V9W (P21/m), (010) surface, 8.4 Å film by DFT-PBEsol -> surface energy γ 2.77 J m⁻²